DFT results

HSE06-D3(BJ)//r²SCAN+rVV10 gives the reaction F* + H* → HF(g) (recombinative desorption) at two neighbouring atoms of a step's edge (C-F and C-H) on otherwise H-terminated 4H-SiC(0001) with bilayer steps (2.62 nm² cell) (remark: not checked against measurements; other bonds change too; the surface rearranged as it relaxed) a ΔE to the non-interacting products (reaction energy) of 2.66 eV.

PBE0-D3(BJ)//ωB97X-D3(BJ) gives the gas-phase ion-pair formation e⁻ + BCl2(NHMe) → BCl(NHMe)⁺ + Cl⁻ + e⁻ (remark: not checked against measurements) a 0 K thermochemical threshold energy of 8.29 eV.

ωB97M-V without VV10//ωB97X-D3(BJ) predicts that gaseous MnCp(NH2) (name: amido(cyclopentadienyl)manganese) has a net dipole moment of 0.28 D.

ωB97M-V//ωB97X-D3(BJ) predicts that gaseous CoFCl (name: chlorofluorocobalt) (remark: not checked against measurements) has an IP_vert of 11.09 eV, an adiabatic ionization potential of 10.90 eV, a vertical electron affinity of 2.25 eV, an adiabatic EA of 2.31 eV and a vertical photodetachment energy of the anion of 2.39 eV.